## NbVSnC in P-3m1
r²SCAN results
N(E_F) including spin-orbit coupling: 0.52 per eV per atom

## SmMnO3 in Pnma
HSE06 results
remark: 4f moments left out
largest magnitude of the magnetisation integrated over one Mn-centred atomic sphere: 3.33 μB

## chkalovite Na2BeSi2O6
r²SCAN results
energy above the convex hull: 0.0 meV per atom
cohesive energy (E_coh): 5.74 eV per atom
mass density: 2.71 g cm⁻³
observed: density = 2.6 g/cm³ (chkalovite)

## palladium diantimonide in Pnnm
r²SCAN results
450 nm reflectance: 61 %
550 nm reflectance: 64 %
633 nm reflectance: 60 %
650 nm reflectance: 59 %

## zinc dihydroxide in P212121
r2SCAN shifted to the HSE06 gap results
long-wavelength limit of the optical refractive index n_∞: 1.56
high-frequency dielectric constant: 2.45
real refractive index (589 nm): 1.58
Δn(λ → ∞): 0.002
optical birefringence at 589 nm: 0.002
Abbe number: 48
observed: refractive index = 1.5796 (at 589 nm, greatest principal value)

## K3CeCu2Cl9 in C2/m
r2SCAN+rVV10 results
normalized first moment of the occupied Cu 3d projected density of states about E_F: -1.61 eV
n(Cl 3p) per atom summed over filled states: 5.6
normalized first moment of the occupied Cl 3p projected density of states about E_F: -3.60 eV

## Sc3VC3 in Cmcm
r²SCAN results
average QTAIM charge of Sc: 1.71 e
average QTAIM charge of V: 0.89 e
average QTAIM charge of C: -2.00 e

## La2Ni3PdP4 in P-4m2
r²SCAN results
450 nm reflectance: 45 %
550 nm reflectance: 43 %
633 nm reflectance: 49 %
650 nm reflectance: 49 %

## CuAsO4 in C2/m
r2SCAN+rVV10 results
ratio of bulk modulus to shear modulus: 1.78
longitudinal sound velocity: 5.21 km s⁻¹
shear wave velocity: 2.95 km s⁻¹
Debye-averaged speed of sound: 3.28 km s⁻¹
θ_Debye: 447 K
minimum lattice thermal conductivity: 1.3 W m⁻¹ K⁻¹

## Na2CdPuS4 in P2/m
r²SCAN results
energy separation to the next valence band of the same spin: 0.06 eV

## KAuI2 in R-3m
r2SCAN+rVV10 results
splitting of the top two valence bands: 0.00 eV

## Fe3CrSn2(PO4)6 in R3
r2SCAN+U results
m_e* (∥ ab): 33 mₑ

## HfZrRh2Cu2In2 in P-4m2
r²SCAN results
minimum Cu–In interatomic distance: 2.77 Å
minimum Hf–Cu interatomic distance: 2.77 Å
minimum Hf–Rh interatomic distance: 2.77 Å
minimum Rh–In interatomic distance: 2.77 Å
minimum Zr–Rh interatomic distance: 2.80 Å

## YCo3Si7 in R-3c
r²SCAN results
ħω_p (intraband, unscreened): 2.00 eV
lowest principal unscreened plasma frequency: 1.41 eV
lowest volume plasmon energy E_p: 19.46 eV
solar absorptance of an opaque sample: 49 %
light transmittance τ_v of a 10 nm layer: 18 %
energy width ΔE of the hyperbolic window: 0.00 eV

## MgIrF6 in P312
r²SCAN results
theoretical direct gap E_g^dir: 0.57 eV

## POF in Pna21
HSE06 results
theoretical band gap: 4.8 eV

## Ta3Mo in Pmma
r²SCAN results
absorptive part of the interband relative permittivity at 3 eV: 18
absorptive part of the interband relative permittivity at 5 eV: 17

## HfZnGa in P-6m2
r²SCAN results
n(Hf 5d) per atom summed over filled states: 3.4
normalized first moment of the occupied Hf 5d projected density of states about E_F: -2.43 eV
n(Zn 3d) per atom summed over filled states: 9.9
normalized first moment of the occupied Zn 3d projected density of states about E_F: -7.86 eV
n(Ga 4s) per atom summed over filled states: 1.2
normalized first moment of the occupied Ga 4s projected density of states about E_F: -7.55 eV

## C12H9Cl3INO in P-1
r2SCAN+rVV10 results
volume per atom: 13 Å3/atom

## Ba2Pb3O8 in C2/m
r²SCAN results
compression modulus: 87 GPa

## C16H18Se2 in P-1
r2SCAN+rVV10 shifted to the HSE06 gap results
long-wavelength limit of the optical refractive index n_∞: 1.88
high-frequency dielectric constant: 3.52
real refractive index (589 nm): 1.94
Δn(λ → ∞): 0.145
optical birefringence at 589 nm: 0.165
Abbe number: 19

## ZrMo in P4/nmm
r²SCAN results
D(E_F): 0.90 per eV per atom

## Sc3Ni4Ge4 in Immm
r²SCAN results
450 nm reflectance: 49 %
550 nm reflectance: 51 %
633 nm reflectance: 50 %
650 nm reflectance: 50 %

## Sc4SbPTe2 in P2/m
r²SCAN results
formation energy per atom: -1.4 eV per atom

## Ta3WSeS7 in R3m
r2SCAN+rVV10 results
stiffness matrix element C11: 209 GPa
stiffness matrix element C12: 65.0 GPa
stiffness matrix element C13: 9.1 GPa
stiffness matrix element C33: 49.9 GPa
stiffness matrix element C44: 13.2 GPa
stiffness matrix element C14: 3.2 GPa

## LaMoO4 in I41/a
r2SCAN+U results
average QTAIM atomic volume of La: 17.6 Å3
average QTAIM atomic volume of Mo: 11.3 Å3
average QTAIM atomic volume of O: 14.1 Å3

## Fe2Ni5Pt4 in C2/m
r²SCAN results
formation energy per atom: -0.2 eV per atom

## LaSc4Si4 in P212121
r²SCAN results
volume per atom: 21 Å3/atom

## La2NiGa7 in I41md
r²SCAN results
⟨ε_2^inter⟩ (800–2500 nm): 48

## C12N2Br2F8 in P21/c
r²SCAN results
band gap E_g neglecting spin-orbit coupling (r2SCAN): 2.03 eV

## MgB2S4 in P21/c
r²SCAN results
hole effective mass along the b axis: 0.83 mₑ
m_h* at 12° from [101]: 1.8 mₑ
m_h* at 13° from [10−1]: 3.4 mₑ

## BaFeOsO6 in P312
r2SCAN+U results
m_e* (∥ ab): 1.4 mₑ